Crystal & Symmetry & System & Functional & Result & experiment \\
\hline
NiGaCrO$_4$ & P4$_1$22 & - & r2SCAN+U & density ρ 5.74 g/cm^3; energy above the lowest-energy combination of other phases -29 meV per atom & - \\
Ti4NbO8 & Cm & - & r2SCAN+U+rVV10 & density ρ 4.60 g/cm^3; energy above the lowest-energy combination of other phases 168 meV per atom; electronic DOS g(E$_F$) 0.03 per eV per atom & - \\
Sc2Se3 & Fddd & - & r²SCAN & density ρ 4.47 g/cm^3; energy above the lowest-energy combination of other phases -100 meV per atom; cohesive energy per atom 5.10 eV atom⁻¹ & density = 4.55 g/cm³ (Sc2S3 type, orthorhombic, 298 K), cohesive energy = 4.91 eV per atom (heats of formation) \\
Ag$_2$CdSiSeS$_3$ & Pmn2$_1$ & - & r2SCAN+rVV10 & density ρ 4.89 g/cm^3; energy above the lowest-energy combination of other phases 18 meV per atom; cohesive energy per atom 3.57 eV atom⁻¹ & - \\
Cs$_3$PdBr$_5$ & P4/mbm & - & r2SCAN+rVV10 & density ρ 4.33 g/cm^3; energy above the lowest-energy combination of other phases 26 meV per atom; cohesive energy per atom 3.09 eV atom⁻¹ & - \\
Ta$_2$Au & P4$_2$/mnm & - & r²SCAN & density ρ 17.64 g/cm^3; energy above the lowest-energy combination of other phases 71 meV per atom; cohesive energy per atom 6.52 eV atom⁻¹; electronic DOS g(E$_F$) 0.79 per eV per atom & - \\
cubic magnesium nitride & - & - & r²SCAN & density ρ 2.74 g/cm^3; energy above the lowest-energy combination of other phases -366 meV per atom; cohesive energy per atom 3.86 eV atom⁻¹ & density = 2.71 g/cm³ (body-centred cubic), cohesive energy = 442.96 kcal/mol, or 3.8417 eV per atom (enthalpy of atomisation at 298.15 K) \\
TaFe$_4$Ir & P3m1 & - & r²SCAN & density ρ 12.39 g/cm^3; energy above the lowest-energy combination of other phases 53 meV per atom; cohesive energy per atom 5.79 eV atom⁻¹; electronic DOS g(E$_F$) 0.49 per eV per atom & - \\
BaSrZnWO6 & F-43m & - & r2SCAN+rVV10 & density ρ 7.37 g/cm^3; energy above the lowest-energy combination of other phases 13 meV per atom; cohesive energy per atom 5.89 eV atom⁻¹ & - \\
Sc$_5$SbTe$_5$ & C2/m & - & r²SCAN & density ρ 5.41 g/cm^3; cohesive energy per atom 4.45 eV atom⁻¹; electronic DOS g(E$_F$) 0.42 per eV per atom & - \\
MgAu$_2$Zn & Fm-3m & nonmagnetic calculation & r²SCAN & density ρ 12.22 g/cm^3; cohesive energy per atom 2.93 eV atom⁻¹; electronic DOS g(E$_F$) 0.238 per eV per atom & - \\
Ti$_2$NbC$_2$ & C2/m & - & r²SCAN & density ρ 5.72 g/cm^3; energy above the lowest-energy combination of other phases 55 meV per atom; cohesive energy per atom 6.99 eV atom⁻¹; electronic DOS g(E$_F$) 0.39 per eV per atom & - \\
KGd(CO3)2 & P3m1 & - & r²SCAN & density ρ 4.02 g/cm^3; energy above the lowest-energy combination of other phases 88 meV per atom; cohesive energy per atom 5.92 eV atom⁻¹ & - \\
La$_3$N$_2$ & R-3m & - & r²SCAN & density ρ 6.38 g/cm^3; energy above the lowest-energy combination of other phases 9 meV per atom; cohesive energy per atom 5.51 eV atom⁻¹; electronic DOS g(E$_F$) 0.63 per eV per atom & - \\
TiVN$_2$ & P4/mmm & - & r²SCAN & density ρ 5.67 g/cm^3; energy above the lowest-energy combination of other phases 25 meV per atom; cohesive energy per atom 6.36 eV atom⁻¹; electronic DOS g(E$_F$) 0.34 per eV per atom & - \\
TcAl2 & Fddd & - & r²SCAN & density ρ 5.86 g/cm^3; cohesive energy per atom 4.96 eV atom⁻¹; electronic DOS g(E$_F$) 0.549 per eV per atom & - \\
Ba8Sr7CaBi8In8O48 & P1 & - & B3LYP & density ρ 7.05 g/cm^3; energy above the lowest-energy combination of other phases 14 meV per atom & - \\
lanthanum oxytelluride & I4/mmm & - & r2SCAN+rVV10 & density ρ 6.57 g/cm^3; energy above the lowest-energy combination of other phases -220 meV per atom; cohesive energy per atom 6.67 eV atom⁻¹ & - \\
Na$_3$LiTeO$_5$ & P-1 & - & r2SCAN+rVV10 & density ρ 4.10 g/cm^3; energy above the lowest-energy combination of other phases -3 meV per atom; cohesive energy per atom 3.98 eV atom⁻¹ & - \\
CuZn$_2$InSe$_4$ & I-4 & - & r2SCAN+rVV10 & density ρ 5.57 g/cm^3; energy above the lowest-energy combination of other phases 5 meV per atom; cohesive energy per atom 3.30 eV atom⁻¹ & - \\
Sr$_5$Mo$_2$N$_7$ & P-1 & - & r2SCAN+rVV10 & density ρ 4.92 g/cm^3; energy above the lowest-energy combination of other phases -14 meV per atom; cohesive energy per atom 5.11 eV atom⁻¹ & - \\
Cu$_4$Te$_3$Se & Pmm2 & - & r²SCAN & density ρ 6.47 g/cm^3; energy above the lowest-energy combination of other phases 34 meV per atom; cohesive energy per atom 3.20 eV atom⁻¹; electronic DOS g(E$_F$) 0.39 per eV per atom & - \\
B2 MnZn & Pm-3m & - & r²SCAN & density ρ 7.09 g/cm^3; energy above the lowest-energy combination of other phases -11 meV per atom; cohesive energy per atom 2.46 eV atom⁻¹; electronic DOS g(E$_F$) 0.38 per eV per atom & - \\
Al2SnO5 & Cmcm & - & r2SCAN+rVV10 & density ρ 4.82 g/cm^3; energy above the lowest-energy combination of other phases 110 meV per atom; cohesive energy per atom 5.88 eV atom⁻¹ & - \\